DFT results

formula & space group & case & method & result & lab value \\
\hline
Ni & Fm-3m & - & DFT-PBE & a-axis lattice constant 3.518 angstrom; crystal density 8.956 g/cm³; mean nearest-neighbor separation 2.487 angstrom & a = 3.52 Å (cubic, 300 K), density = 8.9 g/cm³ (fcc, 298 K) \\
SrAg4AsSb & R3m & -1.6% uniaxial strain along [0001] & DFT-PBEsol & a-axis lattice constant 4.613 angstrom; cell length c 24.08 angstrom; crystal density 8.035 g/cm³; mean nearest-neighbor separation 2.779 angstrom; shortest As nearest-neighbour distance 2.647 angstrom; maximum distance from As to its first-shell neighbors 2.715 angstrom & - \\
BiCrO3 & R32 & - & DFT-PBEsol & a-axis lattice constant 5.607 angstrom; cell length c 13.93 angstrom; crystal density 8.117 g/cm³; mean nearest-neighbor separation 2.068 angstrom; shortest Bi nearest-neighbour distance 2.267 angstrom; maximum distance from Bi to its first-shell neighbors 2.472 angstrom & BiCrO3 (perovskite, C2/c): density = 8.715 g/cm³ (from unit-cell volume) \\
WZrS$_2$ & No. 25 & -1% uniaxial deformation along [010] & DFT-PBE & a-axis lattice constant 3.310 angstrom; unit-cell parameter b 3.344 angstrom; cell length c 5.766 angstrom; crystal density 8.826 g/cm³; mean nearest-neighbor separation 2.526 angstrom; shortest S nearest-neighbour distance 2.492 angstrom & - \\
ScAl3N4 & Cm & -1% biaxial strain in the (100) plane & DFT-r2SCAN & a-axis lattice constant 21.10 angstrom; unit-cell parameter b 3.171 angstrom; cell length c 5.552 angstrom; crystal density 3.368 g/cm³; mean nearest-neighbor separation 1.900 angstrom; shortest N nearest-neighbour distance 1.832 angstrom & - \\
Si$_3$CO$_8$ & No. 5 & - & DFT-PBEsol & a-axis lattice constant 6.568 angstrom; unit-cell parameter b 6.560 angstrom; cell length c 6.519 angstrom; crystal density 2.651 g/cm³; mean nearest-neighbor separation 1.522 angstrom; lattice parameter β (conventional cell) 90.32 degrees & - \\
WMoS2Te2 & P3m1 & -1.5% biaxial strain in the (0001) plane & PBE+D3(BJ) & a-axis lattice constant 3.270 angstrom; cell length c 13.03 angstrom; crystal density 8.242 g/cm³; mean nearest-neighbor separation 2.510 angstrom; shortest Mo nearest-neighbour distance 2.408 angstrom; maximum distance from Mo to its first-shell neighbors 2.702 angstrom & - \\
Mo2SeTe3 & P3m1 & - & rev-vdW-DF2 & a-axis lattice constant 3.475 angstrom; cell length c 13.79 angstrom; crystal density 7.523 g/cm³; mean nearest-neighbor separation 2.672 angstrom; shortest Mo nearest-neighbour distance 2.569 angstrom; maximum distance from Mo to its first-shell neighbors 2.731 angstrom & - \\